Calculated properties

We ran LAK + Boltzmann transport with a constant mean free path on Ni3Te2 (P21/m, monoclinic) (r2SCAN structure, axes b < a < c) (remark: the same calculation in r2SCAN missed its lab check) and found that its apparent carrier density from the size of the mean Hall coefficient at 295 K is 5.69 ×10²² cm⁻³ and its Hall mobility at 295 K per nm of mean free path is 0.677 cm²/(V s).

When the abstraction WCl5(g) + CH3(g) → WCl4(g) + CH3Cl(g) is calculated with ωB97X-D3(BJ), the reaction entropy at 298 K and 1 bar is 12.3 J/(mol K) and the zero-point contribution to the reaction enthalpy is 17.1 kJ/mol.

When the gas-phase reaction AsCl2(NHMe) → AsCl2 + NHMe is calculated with PBE0-D3(BJ), the As-N distance to the leaving ligand in the reactant is 1.802 Å, the total Wiberg-Mayer bond order to the leaving ligand is 1.02, the relaxed force constant of the bond that breaks is 325 N/m, the Bader charge on the leaving ligand in the reactant is -0.42 e and the electronic dissociation energy to unrelaxed fragments is 285 kJ/mol.

When gaseous TiF3(NMe2) (name: (dimethylamido)trifluorotitanium) is calculated with B2GP-PLYP-D3(BJ)//ωB97X-D3(BJ) (remark: not checked against measurements), the vertical ionization energy is 9.53 eV, the adiabatic ionization energy is 8.88 eV, the vertical electron affinity is 0.14 eV, the adiabatic electron affinity is 1.01 eV and the anion vertical detachment energy is 1.62 eV.

When tetragonal (P42/nmc) ZrO2 with Ti on 6.25% of the cation sites (clamped to the polar phase's (001) plane at -1% biaxial strain, in its own lowest orientation, one quasi-random Zr30Ti2O64 cell) is calculated with LDA (remark: not checked against measurements), the computed band gap (counting any defect levels) is 3.42 eV.

When the band of the Si-O stretch of OH bonded to Si (mixed with the bend of OH bonded to Si; motion of the slab's own bonds; 4 modes per cell) at the reacting site before the step O-H* + GaMe3 → O-GaMe2* + CH4 on low-cristobalite SiO2(101) (single-silanol coverage: 4.9 nm⁻²) (1.6 nm² cell) is calculated with r2SCAN+rVV10 (remark: not checked against measurements), the infrared intensity (per cell, field normal to the surface) is 370 km/mol.

When one H atom on defective freestanding ML 1H-WS2 (single S vacancy in the top plane) is calculated with r2SCAN+rVV10, the zero-point correction to the barrier to pass through the sheet from where it lands (from above) is 0.01 eV.

When SnFBr2⁻ formation by electron attachment to gas-phase SnFBr3 with loss of a neutral bromine atom is calculated with PBE0-D3(BJ)//ωB97X-D3(BJ) (remark: not checked against measurements), the thermochemical threshold energy at 0 K is -1.00 eV.

When an N atom (bonded to 2 C and Zr, and to Al of the surface; one of 3 alike) of intact adsorbed Zr(NMe2)4 on bare α-Al2O3(0001) (coverage 0.73 per nm²) is calculated with HSE06 ΔSCF on r2SCAN+rVV10 geometries (remark: not checked against measurements), the core-level N 1s binding-energy shift (relative to N bonded to 2 C and Zr in gaseous Zr(NMe2)4) is 0.85 eV.

When an In atom (bonded to 6 O; 3.33 Å from the defect) at an O vacancy holding one H (charge +1; as H on metal; the missing O was bonded to 2 In and 1 Ga; nearest metals Ga at 1.9 Å, In at 2.1 Å, In at 2.7 Å, In at 3.5 Å and In at 3.6 Å) in InGaZnO4 in the amorphous state is calculated with LAK on r2SCAN geometries (remark: such values missed their lab check, which had only other elements; a learned potential made the glass), the quadrupole coupling C_Q of ¹¹⁵In is 140 MHz.

When gaseous Fe2(CO)6(S2) (from the crystal with space group P-1, 2 formula units per primitive cell) is calculated with rev-vdW-DF2, the dipole moment is 2.14 D, the lowest harmonic wavenumber is 23 cm-1, the mean Fe-C bond length is 1.769 Å, the mean Fe-S bond length is 2.238 Å and the mean bridged Fe-Fe distance is 2.549 Å.

We ran PBEsol ΔSCF on r2SCAN+rVV10 geometries on a Br atom (bonded to In of the surface) of reacted HBr (split into Br (on In) and H (on P)) on bare InP(110) surface (coverage 0.68 per nm²) (remark: its lab check passed, but had no case like this; other products may be lower) and found that its core-level Br 3d5/2 binding energy (from the vacuum level of the adsorbate-free surface, calibrated to one measured line) is 72.93 eV.